C$_7$H$_2$Cl$_3$N (P2$_1$/c) by DFT-HSE06 → calculated min. direct gap 4.33 eV, calculated electronic band gap E$_g$ with SOC included 4.33 eV
Ca6NbO8 (Fm-3m) by DFT-HSE06 → calculated min. direct gap 1.70 eV
Na3Tl(NO3)4 (R32) by DFT-HSE06 → calculated min. direct gap 4.83 eV, calculated electronic band gap E$_g$ with SOC included 4.78 eV, calculated minimum direct band gap with spin-orbit coupling 4.79 eV
double perovskite ReCoCa$_{2}$O$_{6}$ by DFT-HSE06 → calculated min. direct gap 1.18 eV
tetragonal KCuF$_3$ (I4/mcm) by DFT-HSE06 → calculated min. direct gap 4.47 eV
Cr1 N4 Nd1 Y1 (P2$_1$/m) by DFT-HSE06 (remark: 4f levels left out) → calculated min. direct gap 2.32 eV
C6H5AgN2S (P212121) by r2SCAN+rVV10 → calculated min. direct gap 2.75 eV
Cl8 Pt1 Sr2 (C2/m) by DFT-HSE06 → calculated min. direct gap 3.01 eV, calculated electronic band gap E$_g$ with SOC included 2.99 eV, calculated minimum direct band gap with spin-orbit coupling 2.99 eV
Ce3 N6 W1 (Cmc2$_1$) by DFT-HSE06 → calculated min. direct gap 2.49 eV, calculated electronic band gap E$_g$ with SOC included 2.39 eV, calculated minimum direct band gap with spin-orbit coupling 2.41 eV
Cs1 F6 Sc1 Sr1 (Imma) by DFT-r2SCAN → calculated min. direct gap 6.94 eV
CaIn2P2 (R-3m) by DFT-HSE06 → calculated min. direct gap 1.26 eV, calculated electronic band gap E$_g$ with SOC included 1.13 eV
H1 I1 Li1 (Immm) by DFT-HSE06 → calculated min. direct gap 5.77 eV, calculated electronic band gap E$_g$ with SOC included 5.42 eV, calculated minimum direct band gap with spin-orbit coupling 5.50 eV
Ca1 Cl6 Cr1 K1 (P-31c) by r2SCAN+U+rVV10 → calculated min. direct gap 3.05 eV
Br4 Cs1 Nb1 S1 (C2) by DFT-HSE06 → calculated min. direct gap 2.79 eV, calculated electronic band gap E$_g$ with SOC included 2.64 eV
Ba1 Ho2 S4 (Pnma) by DFT-HSE06 (remark: 4f levels left out) → calculated min. direct gap 2.58 eV
Fe5 K7 S10 (C2/c) by DFT-HSE06 → calculated min. direct gap 2.34 eV